intermetallic Mg3Cd, (111) surface slab, around 13 angstroms thick, outermost cadmium swapped out for lithium
functional: RPBE
remark: doubtful
density of states within about 0.2 eV of the Fermi level: 0.523 states/eV per atom

cubic Si2C (disilicon carbide) (Fd-3m), (001) facet, 4.0 Å thick film
functional: DFT-PBEsol
remark: doubtful
density of states within about 0.2 eV of the Fermi level: 0.320 states/eV per atom

WMoSeTe3 (P3m1), neutral Se-on-W antisite, 24-atom cell
functional: DFT (r2SCAN)
remark: doubtful
net spin moment of the cell: 0.251 μB
largest spin moment on one atom: 0.423 μB

orthorhombic ZrTiO4 (zirconium titanate) (Pmma)
functional: r2SCAN+rVV10
energy of formation: -3.53 eV/atom
expt.: ZrTiO4 (Pbcn): formation enthalpy = -2024.1 kJ/mol, or -3.4964 eV/atom (298 K)

(100) orthorhombic In2NAs surface (Pmn2_1), 7.8 Å thick film
functional: rSCAN
remark: doubtful: it includes the strain energy of another functional's geometry
surface energy: 0.40 J/m2

cubic Na4BrCl3 (Pm-3m)
functional: DFT (r2SCAN)
remark: doubtful: the differences between the cells may be largely numerical noise or rounding
energy of mixing from NaCl and NaBr in the Fm-3m structure: 8.334 meV/atom

orthorhombic HfZrTiN3 (hafnium zirconium titanium nitride) (Imm2), (010) facet, 9.0 Å thick film
functional: DFT-PBE
work function: 2.35 eV

(11-20) rhombohedral Ga4AlP4As surface (R3m), 5.8 Å thick film
functional: WC
remark: doubtful: it includes the strain energy of another functional's geometry
surface energy: 0.91 J/m2

Nb5Sb4 (I4/m), (001) surface, 3.6 Å film
functional: DFT-PBE
density of states within about 0.2 eV of the Fermi level: 0.894 states/eV per atom

monoclinic Hf2ZrC2N (P2/m)
functional: DFT (r2SCAN)
density of states within about 0.4 eV of the Fermi level: 0.171 states/eV per atom

ZnO (F-43m), (110) surface, 9.7 Å film
functional: DFT-PBEsol
calculated band gap: 1.12 eV
expt.: bulk ZnO (zinc blende, F-43m): band gap = 3.27 eV

(100) MnP-type cobalt monophosphide surface, 10.0 Å thick film
functional: DFT-PBE
density of states within about 0.2 eV of the Fermi level: 0.577 states/eV per atom

tetragonal V2CoNiSi2 (vanadium cobalt nickel silicide) (P-4m2)
functional: DFT-PBE
lattice constant a: 3.850 Å
lattice constant c: 5.451 Å

monoclinic CoAuSe4 (cobalt gold selenide) (P2_1/c), (010) facet, 6.0 Å thick film
functional: DFT-PBE
work function: 5.09 eV

(11-20) trigonal HgMg3S3Se surface (P3m1), 4.1 Å thick film
functional: DFT-PBE
ionization energy: 6.11 eV

alpha-quartz GeO2 (P3221), (0001) surface, 5.6 Å film
functional: DFT (LDA)
surface energy: 1.98 J/m2

monoclinic Si5C3Sn2 (Cm)
functional: SCAN
calculated band gap: 0.00 eV

intermetallic Zr2Ag, (001) surface slab, around 12 angstroms thick, outermost zirconium swapped out for titanium
functional: optB86b-vdW
work function: 4.11 eV

chromatite (calcium chromate), (110) facet, 10.4 Å thick film
functional: MS2
remark: doubtful
electron affinity: 5.29 eV

(001) FeB-type hafnium monosilicide surface (Pnma), 7.8 Å thick film
functional: DFT-PBEsol
mean distance to the nearest neighbour: 2.539 Å
distance between the film's outermost nuclei: 6.786 Å
shortest distance between two atoms: 2.412 Å

Fe2PtNi3 (P4/mmm), (110) surface, 3.6 Å film
functional: WC
remark: doubtful: it includes the strain energy of another functional's geometry
surface energy: 2.77 J/m2

CaSn (Cmcm), (010) surface, 17.2 Å film
functional: MACE-MPA-0 (machine-learned potential)
surface energy: 0.44 J/m2

TaCoSb (F-43m), neutral Ta vacancy, 24-atom cell, from the pure elements
functional: PET-MAD-S 1.6 (machine-learned potential)
defect formation energy: -2.72 eV

hexagonal BN (boron nitride) (P-6m2)
functional: rev-vdW-DF2
mean electron mass: 0.85 m_e